Simulation summary

compound & space group & theory & result \\
\hline
C₁₈H₁₆BrNO₄ & No. 4 & r2SCAN + SOC & valence-band spin-splitting energy 2 meV; conduction band spin-splitting energy 1 meV \\
C₂H₆O₂S & No. 63 & r2SCAN + SOC & valence-band spin-splitting energy 0.00 meV; valence-band spin-splitting coefficient α 0.00 eV Å; conduction band spin-splitting energy 0.00 meV; linear spin-splitting coefficient of the conduction band 0.00 eV Å \\
SnGeSe4 & P-42c & r2SCAN + SOC & valence-band spin-splitting energy 15 meV; valence-band spin-splitting coefficient α 0.32 eV Å; conduction band spin-splitting energy 0.00 meV \\
HfBaN₂ & No. 129 & r2SCAN + SOC & valence-band spin-splitting energy 0.00 meV; valence-band spin-splitting coefficient α 0.00 eV Å; conduction band spin-splitting energy 0.00 meV; linear spin-splitting coefficient of the conduction band 0.00 eV Å \\
Ba₈Sb₄H₂O & No. 139 & r2SCAN + SOC & valence-band spin-splitting energy 0.00 meV; valence-band spin-splitting coefficient α 0.00 eV Å; conduction band spin-splitting energy 0.00 meV; linear spin-splitting coefficient of the conduction band 0.00 eV Å \\
AuS₂Cl₂ & No. 2 & r2SCAN + SOC & valence-band spin-splitting energy 0.00 meV; valence-band spin-splitting coefficient α 0.00 eV Å; conduction band spin-splitting energy 0.00 meV; linear spin-splitting coefficient of the conduction band 0.00 eV Å \\
GaNaCl₂F₂ & No. 63 & r2SCAN + SOC & valence-band spin-splitting energy 0.00 meV; valence-band spin-splitting coefficient α 0.00 eV Å; conduction band spin-splitting energy 0.00 meV; linear spin-splitting coefficient of the conduction band 0.00 eV Å \\
ZrBaTeO₆ & No. 163 & r2SCAN + SOC & valence-band spin-splitting energy 0.00 meV; valence-band spin-splitting coefficient α 0.00 eV Å; conduction band spin-splitting energy 0.00 meV; linear spin-splitting coefficient of the conduction band 0.00 eV Å \\
BeHCl & No. 36 & r2SCAN + SOC & valence-band spin-splitting energy 0.00 meV; conduction band spin-splitting energy 0.00 meV \\
Rb2VOF5 & I4mm & r2SCAN + SOC & valence-band spin-splitting energy 0.00 meV; conduction band spin-splitting energy 0.00 meV \\
RhSBr & No. 216 & r2SCAN + SOC & valence-band spin-splitting energy 0.00 meV; conduction band spin-splitting energy 0.00 meV \\
NbTi₃AlCa₅Si₅O₂₅ & No. 2 & r2SCAN + SOC & valence-band spin-splitting energy 0.00 meV; valence-band spin-splitting coefficient α 0.00 eV Å; conduction band spin-splitting energy 0.00 meV; linear spin-splitting coefficient of the conduction band 0.00 eV Å \\
In₂Sr₃P₄ & No. 15 & r2SCAN + SOC & valence-band spin-splitting energy 0.00 meV; valence-band spin-splitting coefficient α 0.00 eV Å; conduction band spin-splitting energy 0.00 meV; linear spin-splitting coefficient of the conduction band 0.00 eV Å \\
PdCoAgO₄ & No. 74 & r2SCAN + SOC & valence-band spin-splitting energy 0.00 meV; valence-band spin-splitting coefficient α 0.00 eV Å; conduction band spin-splitting energy 0.00 meV; linear spin-splitting coefficient of the conduction band 0.00 eV Å \\
TiAsO4 & Cm & r2SCAN + SOC & valence-band spin-splitting energy 0.00 meV; conduction band spin-splitting energy 3 meV \\
Mg₃CaO₄ & No. 47 & r2SCAN + SOC & valence-band spin-splitting energy 0.00 meV; valence-band spin-splitting coefficient α 0.00 eV Å; conduction band spin-splitting energy 0.00 meV; linear spin-splitting coefficient of the conduction band 0.00 eV Å \\
ScLi₂Br₅ & No. 8 & r2SCAN + SOC & valence-band spin-splitting energy 34 meV; valence-band spin-splitting coefficient α 0.21 eV Å; conduction band spin-splitting energy 22 meV \\
C₁₂H₇BrCl₂O₃S & No. 2 & r2SCAN + SOC & valence-band spin-splitting energy 0.00 meV; valence-band spin-splitting coefficient α 0.00 eV Å; conduction band spin-splitting energy 0.00 meV; linear spin-splitting coefficient of the conduction band 0.00 eV Å \\
Mo₃WTe₄Se₄ & No. 156 & r2SCAN + SOC & valence-band spin-splitting energy 5 meV; conduction band spin-splitting energy 18 meV \\
Sc₃Tl₂NaF₁₂ & No. 166 & r2SCAN + SOC & valence-band spin-splitting energy 0.00 meV; valence-band spin-splitting coefficient α 0.00 eV Å; conduction band spin-splitting energy 0.00 meV; linear spin-splitting coefficient of the conduction band 0.00 eV Å \\
ZnMgGeO₄ & No. 74 & r2SCAN + SOC & valence-band spin-splitting energy 0.00 meV; valence-band spin-splitting coefficient α 0.00 eV Å; conduction band spin-splitting energy 0.00 meV; linear spin-splitting coefficient of the conduction band 0.00 eV Å \\
Cr₂GaCsO₈ & No. 164 & r2SCAN + SOC & valence-band spin-splitting energy 0.00 meV; valence-band spin-splitting coefficient α 0.00 eV Å; conduction band spin-splitting energy 0.00 meV; linear spin-splitting coefficient of the conduction band 0.00 eV Å \\
Al₃LaCaO₇ & No. 4 & r2SCAN + SOC & valence-band spin-splitting energy 9 meV; conduction band spin-splitting energy 0.00 meV \\
ZnSr₂S₃ & No. 62 & r2SCAN + SOC & valence-band spin-splitting energy 0.00 meV; valence-band spin-splitting coefficient α 0.00 eV Å; conduction band spin-splitting energy 0.00 meV; linear spin-splitting coefficient of the conduction band 0.00 eV Å \\